Simulation summary

SrMg2As2 (space group Pnma)
functional: hybrid DFT (HSE06)
N_v*K* for holes (HSE06): 1.1
hole mass m_h along the lowest-mass direction with the HSE06 hybrid functional: 0.52 mₑ
HSE06 hole effective mass along the heaviest direction: 2.62 mₑ
minimum same-k energy spacing between the topmost valence band and the next near the valence band maximum in HSE06: 0.06 eV
assured p-type complexity factor at the HSE06 level: 1.1
assured m*_DOS,h (HSE06): 0.92 mₑ

Mg2ZnBeTe4 (space group I-4)
functional: hybrid DFT (HSE06)
N_v*K* for holes (HSE06): 1.8
hole mass m_h along the lowest-mass direction with the HSE06 hybrid functional: 0.62 mₑ
HSE06 hole effective mass along the heaviest direction: 0.64 mₑ
minimum same-k energy spacing between the topmost valence band and the next near the valence band maximum in HSE06: 0.01 eV
assured p-type complexity factor at the HSE06 level: 1.8
assured m*_DOS,h (HSE06): 0.94 mₑ

BaPbS2 (space group R-3m)
functional: hybrid DFT (HSE06)
N_v*K* for holes (HSE06): 1.6
hole mass m_h along the lowest-mass direction with the HSE06 hybrid functional: 0.54 mₑ
HSE06 hole effective mass along the heaviest direction: 0.62 mₑ
minimum same-k energy spacing between the topmost valence band and the next near the valence band maximum in HSE06: 0.75 eV
assured p-type complexity factor at the HSE06 level: 0.9
assured m*_DOS,h (HSE06): 0.43 mₑ

SrMgSbBr (space group R-3m)
functional: hybrid DFT (HSE06)
N_v*K* for holes (HSE06): 2.1
hole mass m_h along the lowest-mass direction with the HSE06 hybrid functional: 0.33 mₑ
minimum same-k energy spacing between the topmost valence band and the next near the valence band maximum in HSE06: 0.25 eV
assured p-type complexity factor at the HSE06 level: 2.1
assured m*_DOS,h (HSE06): 0.81 mₑ

BaAl2Te4 (space group I422)
functional: hybrid DFT (HSE06)
N_v*K* for holes (HSE06): 1.1
hole mass m_h along the lowest-mass direction with the HSE06 hybrid functional: 0.35 mₑ
HSE06 hole effective mass along the heaviest direction: 1.12 mₑ
minimum same-k energy spacing between the topmost valence band and the next near the valence band maximum in HSE06: 0.04 eV
assured p-type complexity factor at the HSE06 level: 1.1
assured m*_DOS,h (HSE06): 0.68 mₑ

hexagonal diamond Si (space group P63/mmc)
functional: hybrid DFT (HSE06)
N_v*K* for holes (HSE06): 1.1
hole mass m_h along the lowest-mass direction with the HSE06 hybrid functional: 0.38 mₑ
HSE06 hole effective mass along the heaviest direction: 0.57 mₑ
minimum same-k energy spacing between the topmost valence band and the next near the valence band maximum in HSE06: 0.03 eV
assured p-type complexity factor at the HSE06 level: 1.1
assured m*_DOS,h (HSE06): 0.45 mₑ

chalcopyrite zinc silicon diphosphide (space group I-42d)
functional: hybrid DFT (HSE06)
N_v*K* for holes (HSE06): 1.1
hole mass m_h along the lowest-mass direction with the HSE06 hybrid functional: 0.43 mₑ
HSE06 hole effective mass along the heaviest direction: 0.51 mₑ
minimum same-k energy spacing between the topmost valence band and the next near the valence band maximum in HSE06: 0.07 eV
assured p-type complexity factor at the HSE06 level: 1.1
assured m*_DOS,h (HSE06): 0.51 mₑ

SrBePF (space group P4/nmm)
functional: hybrid DFT (HSE06)
N_v*K* for holes (HSE06): 5.5
hole mass m_h along the lowest-mass direction with the HSE06 hybrid functional: 0.41 mₑ
minimum same-k energy spacing between the topmost valence band and the next near the valence band maximum in HSE06: 0.05 eV
assured p-type complexity factor at the HSE06 level: 4.7
assured m*_DOS,h (HSE06): 1.68 mₑ

anti-bixbyite trizinc dinitride
functional: hybrid DFT (HSE06)
N_v*K* for holes (HSE06): 2.8
hole mass m_h along the lowest-mass direction with the HSE06 hybrid functional: 1.09 mₑ
HSE06 hole effective mass along the heaviest direction: 1.09 mₑ
minimum same-k energy spacing between the topmost valence band and the next near the valence band maximum in HSE06: 0.01 eV
assured p-type complexity factor at the HSE06 level: 2.8
assured m*_DOS,h (HSE06): 2.18 mₑ

Pb3WN4 (space group I-43m)
functional: hybrid DFT (HSE06)
N_v*K* for holes (HSE06): 6.5
hole mass m_h along the lowest-mass direction with the HSE06 hybrid functional: 0.89 mₑ
HSE06 hole effective mass along the heaviest direction: 0.89 mₑ
minimum same-k energy spacing between the topmost valence band and the next near the valence band maximum in HSE06: 0.38 eV
assured p-type complexity factor at the HSE06 level: 6.5
assured m*_DOS,h (HSE06): 3.11 mₑ

BaMgSbCl (space group R-3m)
functional: hybrid DFT (HSE06)
N_v*K* for holes (HSE06): 2.5
hole mass m_h along the lowest-mass direction with the HSE06 hybrid functional: 0.39 mₑ
minimum same-k energy spacing between the topmost valence band and the next near the valence band maximum in HSE06: 0.23 eV
assured p-type complexity factor at the HSE06 level: 2.5
assured m*_DOS,h (HSE06): 1.08 mₑ